crystal; space group; case; method; remark; result
monoclinic MoO₅Sn; P2₁/m, no. 11; +1.6% biaxial strain in the (001) plane, other dimensions held; rev-vdW-DF2; doubtful: the k-points may have missed a band edge, or a crossing of bands; CBM effective mass 2.80 mₑ
AlInO3; R3c; -; AM05; doubtful; hole eff. mass (directional harmonic avg.) 2.797 mₑ